We ran MACE-MPA-0 (machine-learned potential) on a Ga-on-Si substitution (Ga_Si) in beta-Si3N4 (P6_3/m) (1-in-12 replacement) and found that its ΔE_sub is 3.1 eV.
When a Ca-on-Li substitution (Ca_Li) in ordered Na0.5Li0.5C (Imm2) (1-in-8 replacement) is calculated with PBE, the ΔE_sub is 0.5 eV.
When a Sn-on-Al substitution (Sn_Al) in ordered Ga0.5Al0.5B2N3 (Cm) (1-in-6 replacement) is calculated with MACE-MPA-0 (machine-learned potential), the ΔE_sub is 6.4 eV.
We ran PBE+D3 on a Ge-on-Ga substitution (Ge_Ga) (next to 1 Ga and 3 Se) in ordered In0.25Ga0.75Te0.5Se0.5 (P3m1) (1-in-12 replacement) (remark: doubtful: it includes the strain energy of another functional's geometry) and found that its ΔE_sub is 1.3 eV.
When an Er-on-Ti substitution (Er_Ti) in TiO2 (P6_222) (1-in-9 replacement) is calculated with PET-OMat-S (machine-learned potential), the ΔE_sub is 1.2 eV.
We ran PBE on an O-on-N substitution (O_N) (site 1 of 2) in Ta3CN2 (Cm) (1-in-12 replacement) (remark: doubtful: it includes the strain energy of another functional's geometry) and found that its ΔE_sub is -1.6 eV.
When a Ti-on-Zr substitution (Ti_Zr) in ZrNb2CN2 (C2/m) (1-in-5 replacement) is calculated with PBEsol, the ΔE_sub is 0.0 eV.
We ran r2SCAN on As substituting for Si (6-fold site) in NbReSi (P31m) (1 in 9) and found that its ΔE_sub is 1.2 eV.
We ran PBE+D3 on a Ga-on-C substitution (Ga_C) (next to 4 C) in SiC (Pmm2) (biaxial ε_∥ = +2.4% on (010), doping level 1/16) (remark: doubtful: it includes the strain energy of another functional's geometry) and found that its ΔE_sub is -2.5 eV.
We ran PBEsol on Sc substituting for Fe in Bi2AlFeO6 (R3) (1 in 4) (remark: not the ground state) and found that its ΔE_sub is -6.1 eV.
When a Zn-on-In substitution (Zn_In) (site 1 of 4) in ordered In0.5Ga0.25Al0.25As0.5P0.5 (P1) (1-in-8 replacement) is calculated with PBE (remark: doubtful: it includes the strain energy of another functional's geometry), the ΔE_sub is 0.3 eV.
We ran r²SCAN+SOC on a B-on-C substitution (B_C) (site 2 of 3) in Mo6C5 (C2/m) (1-in-15 replacement) (remark: doubtful: it includes the strain energy of another functional's geometry) and found that its ΔE_sub is -0.6 eV.
When an In-on-Zn substitution (In_Zn) in B2 LaZn (1-in-16 replacement) is calculated with r2SCAN, the ΔE_sub is -0.5 eV.
We ran PBEsol on a substitutional P impurity (P_Ge) (site 1 of 2) in ST12 Ge (1-in-24 replacement) (remark: doubtful) and found that its ΔE_sub is 0.2 eV.
We ran PBEsol on C substituting for N in Al2GaBNP3 (Amm2) (1 in 4) (remark: doubtful) and found that its ΔE_sub is 2.5 eV.
We ran WC on a Cd-on-Al substitution (Cd_Al) in ordered In0.25Al0.25Ga0.5Sb (Pmm2) (1-in-4 replacement) (remark: doubtful: it includes the strain energy of another functional's geometry) and found that its ΔE_sub is 0.7 eV.